First-principles data

## Au<sub>2</sub>Pd<sub>3</sub>Sn<sub>2</sub> [C2/m]
HSE06 results
computed electronic band gap: 0.0 eV

## (100)-oriented Sc<sub>5</sub>Co<sub>2</sub>In<sub>4</sub> surface [Pbam], thickness t = 3.7 Å
r²SCAN results
surface energy σ: 1.3 J m⁻²

## Mg3Ag2Ga9 [C2/m]
HSE06 results
computed electronic band gap: 0.0 eV

## (010)-oriented BaPtAuBiSb surface [P2<sub>1</sub>/m], thickness t = 7.2 Å
r²SCAN results
mean nearest-neighbour (NN) spacing: 2.876 Å
film thickness t from the outermost nuclear positions: 5.366 Å
minimum interatomic distance: 2.572 Å